First-principles data

Calculations on CoAgO2 [R-3m, No. 166] with DFT (r2SCAN) yield a calculated VBM–CBM gap of 0.68 eV.

With WC, we obtain for Tl3VSe4 [I-43m] a calculated minimum direct band gap of 1.576 eV.

With DFT-PBE, we obtain for MgCdZn3Te5 [R3m] a direction-averaged hole mass m_h (harmonic mean) of 0.247 m_e.

With DFT-PBE, we obtain for InGa2N3 [P-3m1, No. 164] (ε_[11-20] = +2%, uniaxial) a strain energy per atom of 3.143 meV per atom and a uniaxial tensile stress (negative in compression) of 4.673 GPa.

With DFT-PBE, we obtain for rock-salt ErS (ε_[001] = -1.2%, uniaxial) (remark: not the ground state) a magnetic moment per atom of 1.12 μ_B/atom.

With PBE+D3(BJ), we obtain for LiBaP [P-62m] (+1.6% biaxial strain in the (0001) plane) a calculated minimum direct band gap of 0.697 eV.

Calculations on In2Au3Pd2Si3 [P2/m, No. 10] with DFT-PBE (remark: doubtful: it includes the strain energy of another functional's geometry) yield a formation energy of -0.12 eV/atom.

Calculations on PtSnS4 [C2/m, No. 12] (under biaxial strain of -1% in the (100) plane) with PBE+D3(BJ) yield a longest S bond length in the first coordination shell of 2.558 Å and a (100) out-of-plane strain of 1.383 %.